Computed values

At the GGA-PBEsol level, HfScSnZn (space group P4mm) shows a ρ(300 K) of 69.7 μΩ cm.